First-principles data

| Formula | Symmetry | experimental value | Method | Remark | Formation energy [eV per atom] |
|---|---|---|---|---|---|
| NbRuSi | P-62m | - | optB88-vdW | doubtful: it includes the strain energy of another functional's geometry | -0.6 |
| Ti2TaCo3 intermetallic | Imma | - | HSE06 hybrid DFT | doubtful: it includes the strain energy of another functional's geometry | -0.1 |
| Pd2AuIn2 intermetallic | P4/mbm | - | WC | doubtful: it includes the strain energy of another functional's geometry | -0.4 |
| PtNi2Cu3 | Cm | - | HSE06 hybrid DFT | doubtful: it includes the strain energy of another functional's geometry | 0.0 |
| Nb3Ge | Cmcm | - | DFT (PBEsol) | - | -0.3 |
| MgNi6AsP3 | Amm2 | - | DFT (PBEsol) | - | -0.5 |
| BaSrMg5Ag5 intermetallic | Pmmm | - | LAK | doubtful: it includes the strain energy of another functional's geometry | -0.1 |
| ordered PbSbO2I0.5Cl0.5 | Amm2 | - | HSE06 hybrid DFT | - | -1.2 |
| ordered BaAs2.5P0.5 | Cm | - | TPSS | doubtful: it includes the strain energy of another functional's geometry | -0.7 |
| CaAg2In intermetallic | P6_3/mmc | - | DFT (PBEsol) | - | -0.3 |
| Pd4Ag2Hg | Immm | - | HSE06 hybrid DFT | - | -0.2 |
| URuB4 (uranium ruthenium boride) | Cmmm | - | SevenNet-0 (machine-learned potential) | - | -0.6 |
| In2AsSb | C2/m | - | r2SCAN+SOC | doubtful: it includes the strain energy of another functional's geometry | -0.1 |
| RhSbO4 | I4_1md | - | MACE-MPA-0 (machine-learned potential) | - | -1.3 |
| Na2H6PtO6 | P-3 | - | MACE-MPA-0 (machine-learned potential) | doubtful: it includes the strain energy of another functional's geometry | -1.2 |
| Ti2TaAlIr4Co8 | Fmm2 | - | DFT (PBEsol) | - | -0.4 |
| Zr2Ag3 intermetallic | I4/mmm | - | r2SCAN+SOC | doubtful: it includes the strain energy of another functional's geometry | -0.1 |
| scheelite yttrium lithium fluoride | - | - | BEEF-vdW | doubtful: it includes the strain energy of another functional's geometry | -3.9 |
| GaAlS3 | Pnma | - | SCAN | doubtful: it includes the strain energy of another functional's geometry | -1.1 |
| ScAg2Zn | P4mm | - | PET-OMAD-S (machine-learned potential) | - | -0.2 |
| ZrNbTa2SiGe | Imm2 | - | MACE-MPA-0 (machine-learned potential) | - | -0.5 |
| La2W3O12 | C2/c | formation enthalpy -4540 kJ/mol | DFT (PBEsol) | - | -2.7 |
| Rh3Si (rhodium silicide) | I4/mcm | - | rev-vdW-DF2 | doubtful: it includes the strain energy of another functional's geometry | -0.4 |
| Cu12AlGe3 (copper aluminum germanide) | Im-3m | - | DFT (PBEsol) | - | -0.1 |
| Ca8AuBi5 intermetallic | I-4 | - | HSE06 hybrid DFT | - | -1.0 |
| Ti3V3Pt2 intermetallic | R32 | - | MACE-MPA-0 (machine-learned potential) | - | -0.5 |
| VPd11 | Cmmm | - | MACE-MPA-0 (machine-learned potential) | - | -0.1 |
| ordered RuGe0.5Si0.5 | P2_1 | - | PET-MAD-S 1.6 (machine-learned potential) | - | -0.4 |
| ordered Mg0.5Cd0.5S0.75Te0.25 | P3m1 | - | HSE06 hybrid DFT | - | -1.1 |
| Ba2LiAg3InGe3 | P-4m2 | - | r2SCAN meta-GGA | - | -0.3 |
| YPt2Ga intermetallic | P6_3/mmc | - | DFT (PBEsol) | - | -1.1 |
| WMo2Ru3 intermetallic | P-6m2 | - | r2SCAN meta-GGA | - | 0.1 |